Simulation summary

Sb_Si at the (113) twin boundary in C54 TiSi₂, substituting on the most open Si site, one solute atom per 0.72 nm², with a the shortest axis and c the longest
functional: r²SCAN
remark: not checked against measurements
solute binding energy relative to a substitutional site in bulk TiSi₂, negative if bound: -0.84 eV